DFT results

elpasolite Rb₂KGaF₆ by DFT (r2SCAN) → theoretical density 3.85 g/cm^3, signed distance to the hull of all other phases (positive above) -17 meV per atom, cohesion energy 4.11 eV/atom